First-principles data

We ran DFT-PBEsol on K₂S₃(100) (space group Cmc2₁) (slab thickness = 3.6 Å) and found that its ionization potential (IP) is 4.83 eV.
When a sheet of RhTeCl (space group C2/m) (1 layer) is calculated with optB88-vdW, the ionization potential (IP) is 5.56 eV.
We ran DFT-r2SCAN on BaCuAs(110) (space group I4₁md) (slab thickness = 4.7 Å) and found that its ionization potential (IP) is 2.70 eV.
We ran DFT-PBEsol on MgBe₂Zn₂S₅(112̄0) (space group R3m) (slab thickness = 5.5 Å) and found that its ionization potential (IP) is 6.18 eV.
When Mg₂HgZnSe₄(100) (space group I4̄2m) (slab thickness = 8.9 Å) is calculated with N12, the ionization potential (IP) is 5.32 eV.
When the (001) surface of Cu3Nb2O8 (space group P-1) (5.8 Å film) is calculated with r2SCAN+D3(BJ) (remark: not the ground state), the ionization potential (IP) is 6.61 eV.
We ran DFT-HSE06 on Pb₂CdSnSe₄(112̄0) (space group R3m) (slab thickness = 10.5 Å) and found that its ionization potential (IP) is 5.01 eV.
We ran WC on the (11-20) surface of Y2CF2 (space group P-3m1) (10.9 Å film) and found that its ionization potential (IP) is 2.66 eV.
When PbCd₃S₄(010) (space group Cm) (slab thickness = 4.2 Å) is calculated with DFT-HSE06, the ionization potential (IP) is 6.18 eV.
When the (001) surface of Ag2TeO3 (space group P21/c) (10.8 Å film) is calculated with DFT-HSE06, the ionization potential (IP) is 5.74 eV.
When In₂Ga₂S₃Se₃(100) (space group C2) (slab thickness = 4.8 Å) is calculated with mBEEF, the ionization potential (IP) is 6.35 eV.
When a film with its surfaces parallel to the (010) planes of FrLi₂As (≈14-Å-thick layer with the outermost Li substituted by Ag, indices in the ordered crystal's lattice basis) is calculated with HSEsol, the ionization potential (IP) is 3.31 eV.
When KTlCl₂(112̄0) (space group R3m) (slab thickness = 4.3 Å) is calculated with DFT-r2SCAN, the ionization potential (IP) is 5.76 eV.
We ran r2SCAN+D3(BJ) on a two-dimensional (2D) nanosheet of Li₂HfBr₆ (space group P3̄1m) (2 monolayers) and found that its ionization potential (IP) is 7.59 eV.
We ran r2SCAN+D3(BJ)-ATM+SOC on a two-dimensional (2D) nanosheet of ordered PtS₀.₅Te₁.₅ (space group C2/m) (1 layer thick) and found that its ionization potential (IP) is 4.65 eV.
When the neutral Cr_In defect in a sheet of InCrS₃ (cell size N_atoms = 20) is calculated with DFT (LDA) (remark: doubtful), the ionization potential (IP) is 5.98 eV.
When Ba₂CdAsBi(110) (space group Cmc2₁) (slab thickness = 9.1 Å) is calculated with DFT-r2SCAN, the ionization potential (IP) is 2.63 eV.
We ran DFT-PBEsol on Fr₄OCl₂(100) (space group I4/mmm) (slab thickness = 14.5 Å) and found that its ionization potential (IP) is 2.18 eV.
We ran DFT-HSE06 on BaSrSeTe(112̄0) (space group R3m) (slab thickness = 9.3 Å) and found that its ionization potential (IP) is 4.57 eV.
When a film with its surfaces parallel to the (100) planes of Fr₂SnI₄ (approximately 9 Å thick, indexed in the unit cell of the ordered structure) is calculated with DFT-PBEsol, the ionization potential (IP) is 4.63 eV.
When a two-dimensional (2D) nanosheet of Sn₂Pt₂SSe₇ (space group Cm) (2 monolayers) is calculated with TASK (remark: doubtful), the ionization potential (IP) is 5.94 eV.
When Ba₃Lu₂O₆(101) (space group I4/mmm) (slab thickness = 4.2 Å) is calculated with DFT-r2SCAN, the ionization potential (IP) is 4.18 eV.
We ran HISS on pyrite-type FeTe₂(001) (slab thickness = 9.3 Å) (remark: doubtful: this k-mesh is coarse for a metal) and found that its ionization potential (IP) is 5.98 eV.
When a two-dimensional (2D) nanosheet of Bi₂Te₃ (space group R3m) (3 monolayers) is calculated with rVV10 (remark: doubtful), the ionization potential (IP) is 5.21 eV. In experiments on Bi2Te3 (R-3m), the ionisation energy is 5.3 eV (photoemission threshold).
We ran sX-LDA on CsSrBr₃(112̄0) (space group R3̄) (slab thickness = 8.1 Å) and found that its ionization potential (IP) is 7.35 eV.
When K₂HgSnSe₄(001) (space group I4̄2m) (slab thickness = 10.4 Å) is calculated with DFT-r2SCAN, the ionization potential (IP) is 5.65 eV.
When AgVF₆(100) (space group C2/m) (slab thickness = 7.8 Å) is calculated with MS1, the ionization potential (IP) is 7.60 eV.
When VAlO₃(100) (space group P2₁/m) (slab thickness = 9.8 Å) is calculated with DFT-HSE06 (remark: not the ground state), the ionization potential (IP) is 6.13 eV.
When the (10-10) surface of MgAgCl3 (space group P-31m) (5.7 Å film) is calculated with N12, the ionization potential (IP) is 7.23 eV.
When ordered AgCl₀.₅Br₀.₅(010) (space group Fmm2) (slab thickness = 5.9 Å) is calculated with MGGAC, the ionization potential (IP) is 6.40 eV.
When Cu₂GeS₃(100) (space group Imm2) (slab thickness = 7.5 Å) is calculated with r2SCAN+SOC, the ionization potential (IP) is 5.29 eV.
We ran HSE06+D3 on a sheet of HfTe5 (space group Cm) (2 layers) and found that its ionization potential (IP) is 4.97 eV.